MS-PBEl run on Ni5 Ti1 (Cmmm, No. 65), (0 1 0)-oriented surface, film thickness 10.5 Å finished: work function = 4.44 eV
DFT (PBEsol) run on Fe1 Mo1 Ta2 (Fm-3m, No. 225), (1 1 0)-oriented surface, film thickness 8.8 Å finished: work function = 4.69 eV
HSE06 hybrid DFT run on Ba2 Br1 C1 I1 N2 (Cm, No. 8), As_N defect (site 1 of 2), 1 out of 8 finished: calculated maximum bandgap in the neighbourhood of the Fermi energy = 3.712 eV, calculated energy gap between occupied and unoccupied states = 3.712 eV
AM05 run on Ag5 Au2 Cu1 (I4/mmm, No. 139) finished: near-Fermi-level density of states (DOS, window half-width ≈ 0.4 eV) = 0.280 states/eV per atom
r2SCAN meta-GGA run on Zr5P2S4 (R-3m), C substituting for P, 1 in 6 (remark: doubtful: it includes the strain energy of another functional's geometry) finished: ΔE_sub = 1.11 eV
HSE06 hybrid DFT run on Cr1 Mo1 Nb6 (I4/mmm, No. 139), Cu_Cr defect, 1 out of 4 finished: ΔE_sub = -0.84 eV
HSE06 hybrid DFT run on Al2 As2 Ga1 Sb1 (Imm2, No. 44), (0 1 0)-oriented surface, film thickness 12.4 Å finished: mean nearest-neighbour distance = 2.487 angstrom, geometric slab thickness excluding atomic radii = 10.82 angstrom, minimum interatomic distance = 2.446 angstrom
DFT-LDA run on Ca1 I4 Sr1 (P2/m, No. 10), nanosheet, 1L finished: calculated minimum vertical band gap = 3.871 eV
HSE06 hybrid DFT run on Ca1 Nb1 Rh2 (P4/mmm, No. 123), (1 1 0)-oriented surface, film thickness 11.1 Å finished: calculated bandgap = 0.00 eV
r2SCAN+D3(BJ) run on Hf3 S4 Se2 (P31m, No. 157), neutral S_i defect, 27 atoms per supercell finished: largest displacement of a host atom = 0.993 angstrom
r2SCAN meta-GGA run on CaLaPdCu (F-43m), neutral Ca vacancy, 32-atom cell, from the pure elements (remark: doubtful) finished: defect formation enthalpy ΔHf = 1.84 eV
HISS run on Al1 Cu2, (001) surface slab, thickness ~11 Å, Ag replacing the outermost Al atoms finished: near-Fermi-level density of states (DOS, window half-width ≈ 0.2 eV) = 0.250 states/eV per atom